Computed values

## native molybdenum oxide, modeled as amorphous MoO3 with 4.1 OH groups per nm², compared with amorphous SiO2 with 4.1 OH groups per nm², initial uptake of tricarbonyl(trimethylenemethane)ruthenium after the inhibitor trimethoxy(propyl)silane (100 Pa; a full layer wherever it stays), P_prec = 10 Pa
transition-state theory on HSE06-D3(BJ)//r²SCAN+rVV10 (no better than guessing on published processes) results
remark: r2SCAN+rVV10 missed its lab check on sticking probabilities; first steps on ideal surfaces, not a film's selectivity; one patch of a glass that a learned potential made; the reference surface relaxed to a lower form; the slab has a lower form; this approach missed its lab check on selectivity; uptake on oxidised Mo is rough
log10 of the uptake rate on oxidised Mo over that on SiO2 (150 °C): 2.9